Calculated properties

harmonic transition-state theory on optB88-vdW//rev-vdW-DF2 run on elementary step HCOOH* → COOH* + H* on EtCp-covered Ru(10-15) (1.8 EtCp nm⁻²), 1.69 nm² of surface per periodic cell (remark: the same calculation in rev-vdW-DF2 missed its lab check on clean surfaces' barriers; the saddle is mainly another motion than the bond's breaking) finished: base-10 logarithm of the per-site reverse rate constant in s⁻¹ at 300 °C and unit coverages = 5.7
LAK on r²SCAN geometries run on amorphous gallium-zinc oxide (5:1 Ga:Zn), Ga atom (bonded to 4 O; to 5 O without the defect; 1.69 Å from the defect) at an O vacancy with one H 4.0 Å away (charge +1; as H on metal; the missing O was bonded to 3 Ga; the metals nearest to the vacant site are Ga at 1.7 Å, Ga at 2.1 Å, Ga at 2.4 Å, Ga at 3.0 Å and Ga at 3.4 Å) (remark: such values missed their lab check; a learned potential made the glass; includes a lasting rearrangement of the glass) finished: quadrupole interaction constant C_Q of the ⁷¹Ga nucleus = 17.2 MHz
transition-state theory on rev-vdW-DF2//r²SCAN+rVV10 run on hydroxylated monoclinic HfO2(001), with 7.6 bridging OH per nm², reaction O-H* + AlCl3 → O-AlCl2* + HCl (first ligand exchange), 1.06 nm² cell (remark: r2SCAN+rVV10 missed its lab check on barriers) finished: log10(k/s⁻¹) from the adsorbed state at 100 °C = 2.5, log10(k/s⁻¹) from the adsorbed state at 200 °C = 4.6, log10(k/s⁻¹) from the adsorbed state at 300 °C = 6.0, log10(k/s⁻¹) from the adsorbed state at 400 °C = 7.0
r²SCAN run on polar orthorhombic Hf0.5Zr0.5O2 (space group 29) with a cation-site Sn fraction of 6.25%, biaxially strained (-2%) (111) film, single Hf15Zr15Sn2O64 SQS, coherent polarization reversal through the tetragonal structure (remark: not checked against measurements) finished: polarization switching barrier = 42.9 meV per formula unit, end-point energy difference of the switching path (final minus initial) at fixed dopant arrangement = -1.8 meV per formula unit, spontaneous polarization Ps (half the switched charge along c) = 54.6 μC/cm2
r²SCAN run on MoN (Pnma), C trapped at a vacancy of Mo, C next to 1 N, host N displaced off the lattice sites (remark: rough, from a coarse k-mesh) finished: defect relaxation volume = 1.3 Å3
HSE06 run on rhombohedral Bi3SbTe6 (R-3m, rhombohedral), B substituting for Te, ordered-alloy cell, site 3a, Bi coordination number 6, mean interatomic distance to these Bi atoms 3.26 Å finished: nearest-neighbour B–Sb distance, charge state +5 = 2.27 Å, displacement of B from the lattice site in charge state +5 = 5.04 Å, nearest-neighbour B–Te distance, charge state +1 = 2.29 Å, displacement of B from the lattice site in charge state +1 = 5.12 Å, nearest-neighbour B–Bi distance, charge state -3 = 2.69 Å, displacement of B from the lattice site in charge state -3 = 0.00 Å
HSE06 on r²SCAN geometries run on (0001) surface of α-quartz SiO2, originally bare and siloxane-terminated, then dosed with 4.9 HF per nm², recoil ejection of Si(OH)2 from the surface, outward momentum normal to the surface imparted to the entire Si(OH)2 moiety, attached via 2 Si–O bonds with its Si lying 1.32 Å beneath the topmost atom, 1.44 nm² simulation cell, 0 K (remark: not checked against measurements) finished: unrelaxed removal energy of neutral Si(OH)2 (all atoms fixed) = 11.23 eV
HISS run on HZO (Pc, monoclinic), N at an interstitial site, net spin moment: 0 μB for charge +5, 1 μB for charge +4, metastable defect configuration for charge +5 (remark: a lower electronic state was found; one charge is never the lowest (negative U); an unsure charge correction; a lower structure may be missing; such values missed their lab check) finished: reorganisation energy λ for q = +5, starting at the q = +4 equilibrium geometry = 1.81 eV, Huang–Rhys factor in charge state +5, starting from the geometry of charge state +4 = 46, effective vibrational quantum ħΩ at charge +5 along the generalized coordinate Q between charge states +5 and +4 = 36 meV, reorganisation energy λ for q = +4, starting at the q = +5 equilibrium geometry = 1.69 eV, Huang–Rhys factor in charge state +4, starting from the geometry of charge state +5 = 42, effective vibrational quantum ħΩ at charge +4 along the generalized coordinate Q between charge states +5 and +4 = 37 meV